Computed values

r²SCAN predicts that Rh4ZnAl3 in Pmmm has a colour CIELAB (L*) of 76, a colour CIELAB (a*) of 1, a colour CIELAB (b*) of 1 and a colour CIELAB (C*) of 2. r²SCAN gives MgGa5 in P-62m, hexagonal a colour CIELAB (L*) of 97, a colour CIELAB (a*) of 0.00, a colour CIELAB (b*) of 0.00 and a colour CIELAB (C*) of 0.00. r²SCAN predicts that La3Rh3Ga8 in Immm has a colour CIELAB (L*) of 80, a colour CIELAB (a*) of 0.00, a colour CIELAB (b*) of 4 and a colour CIELAB (C*) of 4. r²SCAN predicts that LaScZn in P4/nmm, tetragonal has a colour CIELAB (L*) of 81, a colour CIELAB (a*) of -2, a colour CIELAB (b*) of 0.00 and a colour CIELAB (C*) of 2. r²SCAN gives Ba4AgAuO in Cmcm a colour CIELAB (L*) of 70, a colour CIELAB (a*) of 9, a colour CIELAB (b*) of 23 and a colour CIELAB (C*) of 24. r²SCAN predicts that Ti6Fe5Ru in Immm, orthorhombic has a colour CIELAB (L*) of 81, a colour CIELAB (a*) of 0.00, a colour CIELAB (b*) of -2 and a colour CIELAB (C*) of 2. r²SCAN gives HfIn2 in Cmcm, orthorhombic a colour CIELAB (L*) of 79, a colour CIELAB (a*) of 0.00, a colour CIELAB (b*) of -2 and a colour CIELAB (C*) of 2. r²SCAN gives ScZrS in P4/nmm a colour CIELAB (L*) of 70, a colour CIELAB (a*) of 2, a colour CIELAB (b*) of 1 and a colour CIELAB (C*) of 2. r²SCAN predicts that CaY2Au4Zn in R-3m, rhombohedral has a colour CIELAB (L*) of 79, a colour CIELAB (a*) of 2, a colour CIELAB (b*) of 5 and a colour CIELAB (C*) of 5. r²SCAN gives Sc4Rh2ZnGa in R-3m, rhombohedral a colour CIELAB (L*) of 62, a colour CIELAB (a*) of 10, a colour CIELAB (b*) of -10 and a colour CIELAB (C*) of 14. r²SCAN predicts that Ba3LaO4 in C2/m has a colour CIELAB (L*) of 17, a colour CIELAB (a*) of 0.00, a colour CIELAB (b*) of -18 and a colour CIELAB (C*) of 18. r²SCAN gives RbAg2(CO3)2 in P-1, triclinic a colour CIELAB (L*) of 28, a colour CIELAB (a*) of 4, a colour CIELAB (b*) of 0.00 and a colour CIELAB (C*) of 4. r²SCAN predicts that ScZrRhPd in F-43m has a colour CIELAB (L*) of 70, a colour CIELAB (a*) of 5, a colour CIELAB (b*) of 16 and a colour CIELAB (C*) of 16. r²SCAN predicts that Rh2CuSn4 in R-3m, rhombohedral has a colour CIELAB (L*) of 78, a colour CIELAB (a*) of 3, a colour CIELAB (b*) of -2 and a colour CIELAB (C*) of 3. r²SCAN predicts that ScAu4ZnAl2 in R-3m, rhombohedral has a colour CIELAB (L*) of 82, a colour CIELAB (a*) of 1, a colour CIELAB (b*) of 2 and a colour CIELAB (C*) of 2. r²SCAN predicts that Y2Co2Te in P63/mmc, hexagonal has a colour CIELAB (L*) of 72, a colour CIELAB (a*) of -1, a colour CIELAB (b*) of 3 and a colour CIELAB (C*) of 3.